rev-vdW-DF2 gives an arsenic-on-tin substitution in IrSn2 in Fm-3m, No. 225 (1 in every 16 substituted) (remark: doubtful: it includes the strain energy of another functional's geometry) a substitution energy of 0.3 eV.
TM predicts that a nitrogen-on-boron substitution in Ta2Co6B in Fm-3m, No. 225 (1 in every 4 substituted) (remark: doubtful: it includes the strain energy of another functional's geometry) has a substitution energy of 1.0 eV.
optB86b-vdW predicts that a ruthenium-on-iron substitution in Fe2Si3 in P-3m1, No. 164 (1 in every 18 substituted) (remark: doubtful: it includes the strain energy of another functional's geometry) has a substitution energy of 0.4 eV.
r²SCAN+D3(BJ) gives an aluminum-on-zinc substitution in Ba2ZnNAs in P2_1/m, No. 11 (1 in every 8 substituted) (remark: doubtful: it includes the strain energy of another functional's geometry) a substitution energy of -0.3 eV.
r²SCAN-L gives a tellurium-on-selenium substitution (5-fold site) in BaBiSe3 in P-1, No. 2 (1 in every 18 substituted) (remark: doubtful: it includes the strain energy of another functional's geometry) a substitution energy of 0.5 eV.
r²SCAN+D3(BJ)-ATM predicts that a zinc-on-tin substitution in Ca3PtGa3Sn2 in P31m, No. 157 (1 in every 6 substituted) (remark: doubtful: it includes the strain energy of another functional's geometry) has a substitution energy of 0.8 eV.
hybrid DFT (HSE06) predicts that Cu substituting for Ir (site 3 of 3) in Ca2Ir4NiP3 in P-4m2 (1 in 12) (remark: doubtful: it includes the strain energy of another functional's geometry) has a substitution energy of 0.4 eV.
DFT (PBEsol) predicts that a chlorine-on-sulfur substitution in Mg2CuInS4 in I-42m, No. 121 (1 in every 16 substituted) has a substitution energy of 0.6 eV.